Computed values

ZrGeO4 (space group Cmmm), +3% isotropic strain within the (001) plane; DFT (LDA); computed E_g (direct): 1.010 eV
BVO4 (space group I4_1/amd); DFT-r2SCAN; reciprocal of the direction-averaged inverse hole effective mass: 1.880 m_0
SrAgGa2Sn (space group Imm2); SevenNet-l3i5 (machine-learned potential); arithmetic mean of the Voigt and Reuss shear moduli: 11.24 GPa; isotropic Young's modulus in the Voigt–Reuss–Hill (VRH) scheme: 31.28 GPa; Voigt-Reuss-Hill Poisson ratio ν_VRH: 0.391; v_L (polycrystal): 3.162 km/s; isotropic aggregate V_S: 1.337 km/s; Debye temperature from elastic wave velocities: 156.1 K
La5AgS8 (space group F-43m); DFT-r2SCAN; a-axis lattice constant: 11.94 angstrom; ρ_calc: 4.135 g/cm^3; mean distance to the closest neighbouring atom: 2.779 angstrom; mean bond length at the La site for 4-fold coordination: 2.859 angstrom
Ti2ZnAl3 (space group Cmmm); DFT-PBEsol; lowest zone-center optical phonon frequency (negative if imaginary): 150.5 cm^-1; e-ph coupling constant: 0.225; mean free path l_e of conduction electrons at room temperature: 9.052 nm
YNi2GeAs (space group Fmm2); DFT (LDA); cell volume per atom: 15.0 Å³ per atom
RhAl3 (space group P63/mmc); DFT-r2SCAN; ΔH_f: -0.70 eV atom⁻¹
Ga2AlPAs2 (space group P3m1), -0.75% isotropic strain within the (0001) plane; DFT-r2SCAN; a-axis lattice constant: 3.930 angstrom; c-axis length: 9.732 angstrom; ρ_calc: 4.430 g/cm^3; mean distance to the closest neighbouring atom: 2.401 angstrom; shortest Ga nearest-neighbour distance: 2.370 angstrom; maximum distance from Ga to its first-shell neighbors: 2.444 angstrom
PdNi3Si4 (space group Amm2), -1% isotropic strain within the (100) plane; DFT-r2SCAN; electrical resistivity at 300 K: 12.2 μΩ cm
Ta6NiPt3 (space group Amm2), +0.75% isotropic strain within the (100) plane; EAM (force field) (remark: without LO-TO splitting); highest optical phonon frequency at Γ: 173 cm^-1
TiHg (space group P4/nmm); HISS; computed bandgap energy: 0.00 eV
Pb4Se2STe (space group Pm); mBEEF; ΔH_f: -0.45 eV atom⁻¹
ZrTa2NbSi2 (space group Cm); DFT-PBEsol (remark: doubtful); Drude ħω_p (rms average over x, y and z): 3.933 eV
Mg6IrRh2Cu3 (space group C2/m); rMS-RPBEl; cell volume per atom: 15.2 Å³ per atom
LaF2I (space group R-3m); PBEsol+D3; lowest zone-center optical phonon frequency (negative if imaginary): 45.92 cm^-1
Fe5Ni (space group P4/mmm); DFT (LDA) (remark: not the ground state); electronic density of states near the Fermi level (within about 0.2 eV): 0.931 states/eV per atom; spin polarization ratio near the Fermi energy: -21.94 %; maximum spin magnetic moment on a single atom: 2.461 μ_B